First-principles data

compound; space group; functional; result
PdGa5; P2_1/m, No. 11; DFT (r2SCAN); "unscreened Drude plasma energy 5.28 eV; minimum unscreened ħω_p over polarizations 4.44 eV; energy of the lowest plasmon mode 14.44 eV; plasmonic figure of merit −ε′/ε″ at 633 nm 0.07; total solar absorptance of an opaque surface 30 %; luminous transmittance of a 10 nm thick film 11 %"
BaLaPd2; P2_1/m, No. 11; DFT (r2SCAN); "optical absorption per unit volume of a small spherical particle in water between 400 and 700 nm 19 μm²/μm³; optical absorption per unit volume of a small spherical particle in water between 700 and 1350 nm 7.5 μm²/μm³"
Ca5MgCu2; Immm; DFT (r2SCAN); "average QTAIM charge of Ca 1.16 e; average QTAIM charge of Mg -1.53 e; average QTAIM charge of Cu -2.13 e"
Ba3InBi3; Cmce, No. 64; r2SCAN+rVV10; "per-atom electron population of the occupied Ba(5p) states 6.0; centroid of the occupied Ba 5p PDOS (E_VBM = 0) -13.82 eV; per-atom electron population of the occupied In(5s) states 1.2; centroid of the occupied In 5s PDOS (E_VBM = 0) -5.80 eV; per-atom electron population of the occupied In(5p) states 2.1; per-atom electron population of the occupied Bi(6s) states 1.8"
α-AgVO3; -; DFT (r2SCAN); "average QTAIM charge of Ag 0.79 e; average QTAIM charge of V 2.25 e; average QTAIM charge of O -1.01 e"
CuNiF4; Pc; r2SCAN+U; magnetic moment 0.0 μB/atom
Ba5Ag2N; Fmmm, No. 69; r2SCAN+rVV10; density of electronic states at εF 0.71 per eV per atom
C10H10Cl2N2OS; P-1, No. 2; r2SCAN+rVV10; mean atomic volume 11 Å³/atom